crystal  space group  system  functional  remark  result
gas-phase dissociative ionization e⁻ + AsH2(OtBu) → AsH(OtBu) + H⁺ + 2 e⁻  -  -  PBE0-D3(BJ)//ωB97X-D3(BJ)  not checked against measurements  0 K thermochemical threshold energy 16.43 eV
Mo  Im-3m  substitutional W on the Mo site at the maximum of the generalized stacking fault energy (GSFE) curve for 1/2[1-11] slip on the (110) plane  PBEsol on r2SCAN geometries  not checked against measurements  segregation energy at the site closest to the fault plane (negative = bound) 0.044 eV; segregation energy at the lowest-energy site near the fault (negative = bound) 0.003 eV
bare a-Al2O3 slab  -  reaction AlCl3* + TMEDA(g) → AlCl3(TMEDA)* (TMEDA = tetramethylethylenediamine) at a top Al atom (originally bonded to 3 O), 1.11 nm² cell  RPBE//r2SCAN+rVV10  not checked against measurements; a state may be metastable; one patch of a glass that a learned potential made  reaction energy ΔE for taking up the ligand 0.18 eV
cleavage of the InCl3–NH3 bond in gas-phase InCl3(NH3)  -  -  PBE0-D3(BJ)//ωB97X-D3(BJ)  not checked against measurements  bond dissociation energy at 0 K 1.22 eV
gas-phase dissociative ionization e⁻ + Mo(allyl)2 → Mo(allyl)⁺ + allyl + 2 e⁻  -  -  ωB97M-V//ωB97X-D3(BJ)  not checked against measurements; a ground state's spin is unsure  0 K thermochemical threshold energy 9.09 eV
bare Al(111)  -  Si atom (in C3H9Si; bonded to 3 C, and to Al of the surface) of the adsorbed product of the step SiMe3(NMe2) → SiMe3* + NMe2*, coverage 0.91 per nm²  PBEsol ΔSCF on r2SCAN+rVV10 geometries  not checked against measurements; the product may have lower forms  core-level Si 2p3/2 binding-energy shift (relative to Si bonded to N and 3 C in gaseous SiMe3(NMe2), after adding the adsorbate-free surface's work function) -2.33 eV
clean Ru(0001)  -  Si atom (in Cl2Si; bonded to 2 Cl, and to 3 Ru of the surface) of reacted SiH2Cl2 (split into Cl2Si (on Ru) and 2 × H (on Ru)), coverage 0.99 per nm²  r2SCAN ΔSCF on r2SCAN+rVV10 geometries  not checked against measurements; other products may be lower  Si 2p3/2 core-level shift relative to Si bonded to 2 H and 2 Cl in gas-phase SiH2Cl2 after adding the work function of the adsorbate-free surface -3.60 eV; initial-state contribution to the Si 2p3/2 core-level shift relative to Si bonded to 2 H and 2 Cl in gas-phase SiH2Cl2, after adding the work function of the adsorbate-free surface -0.01 eV; final-state (screening) part of the Si 2p3/2 shift (relative to Si bonded to 2 H and 2 Cl in gaseous SiH2Cl2, after adding the adsorbate-free surface's work function) -3.59 eV
N in place of O at the 180° domain wall on (100) in polar orthorhombic (Pca21) Hf0.5Zr0.5O2  -  with the tetragonal pattern reversed and the polar layers in register, cations ordered in planes that alternate along c, charge -1, defect at (0.25, 0.25, 0.25) of the non-polar parent's cell, 4-fold O site, one defect per 51 Å² of wall  r2SCAN+rVV10  not checked against measurements; a lower state, in which the wall leaves or distant rows reverse, isn't counted; uncorrected for its images' field, which can attract the wall  E_b to the domain wall (positive if attractive) -0.021 eV
H-covered Ge(110) with one adatom bound to each topmost Ge  -  etch step (*Ge)(*GeH)2GeH + H2O(g) + H2O(g) → (*Ge)(*GeH)2Ge(OH) + H2(g) + H2O(g) (H2O replacing H, with a second H2O as the proton's relay), 1.36 nm² cell  RPBE//r2SCAN+rVV10  r2SCAN+rVV10 missed its lab check on barriers  E_act (adsorbed reactants → TS) 1.87 eV; transition-state energy relative to the separated reactants 1.74 eV; E(TS) − E(adsorbed products) 1.73 eV
reaction Rh(acac)(cod)* → Rh(acac)* + cod* on Rh(111) precovered with 10.2 Si per nm²  -  1.57 nm² cell, acac: acetylacetonate, cod: 1,5-cyclooctadiene  r2SCAN+rVV10//rev-vdW-DF2  the same calculation in rev-vdW-DF2 missed its lab check on clean surfaces' barriers; a bond is so stretched that an adsorbate may be little more than its pieces; an adsorbed state may be short-lived; the barrier may be far too high, as the path may not begin at the reactant's lowest pose; the surface itself rearranges; only an estimate, as no saddle converged; the slab's lower magnetic state isn't used  activation energy from the adsorbed reactant 1.81 eV
gas-phase DI channel e⁻ + WCl4 → 2e⁻ + WCl3⁺ + Cl  -  -  B2GP-PLYP-D3(BJ)//ωB97X-D3(BJ)  not checked against measurements; a ground state's spin is unsure  0 K thermochemical threshold energy 12.05 eV
gas-phase dissociative electron attachment e⁻ + Me2C=CH2 → CH3C(CH)CH3 + H⁻  -  parent molecule: isobutene  PBE0-D3(BJ)//ωB97X-D3(BJ)  not checked against measurements  0 K thermochemical threshold energy 4.05 eV
Au3Cd  Pm-3m  -  r2SCAN+SOC  not checked against measurements  product of bulk resistivity and electron mean free path, ρ₀λ, for constant mean free path 9.04 ×10⁻¹⁶ Ω m²
In2PtSr  Cmcm  r2SCAN structure, axes a < c < b  PBEsol + Boltzmann transport with a constant mean free path  the same calculation in r2SCAN missed its lab check  n_H(295 K) from the magnitude of the mean Hall coefficient 2.93 ×10²² cm⁻³; Hall mobility μ_H at 295 K per nanometer of mean free path 1.19 cm2/V·s
bixbyite In2O3  -  H_i–O_i complex, charge +1, C1 symmetry, local vibrational mode: the 2nd highest of 4, a bend or wag of H across its bond to O  r2SCAN  -  H→D isotope shift of the defect's harmonic vibrational frequency -392.1 cm⁻¹; H/D wavenumber ratio in the harmonic approximation on deuteration of the defect 1.404
TiAlN2  I41/amd  Cu on Ti's site, an ordered alloy  optB86b-vdW on r2SCAN geometries  not checked against measurements  solution energy of Cu relative to bulk Cu and bulk Ti 4.40 eV